According to r2SCAN+rVV10, tin selenohypodiphosphate [Pc, no. 7] has an E_form of -0.3 eV/atom.
At the r2SCAN+U level, Sr2CaMnO6 [Pm] shows an E_form of -2.5 eV/atom.
According to r2SCAN+rVV10, NaTlZnI4 [P21/m] has an E_form of -0.9 eV/atom.
At the r2SCAN+rVV10 level, Rb2Pd2Hg [R-3m, no. 166] shows an E_form of -0.1 eV/atom.
According to DFT (r2SCAN), CrIrPt2 [P4mm, no. 99] has an E_form of -0.2 eV/atom.
At the DFT (r2SCAN) level, Ni5Cu7 [C2/m, no. 12] shows an E_form of 0.0 eV/atom.
At the DFT (r2SCAN) level, Y3NiPd2In3 [P-62m] shows an E_form of -0.8 eV/atom.
According to DFT (r2SCAN), Ag4TeS [Imma] has an E_form of -0.1 eV/atom.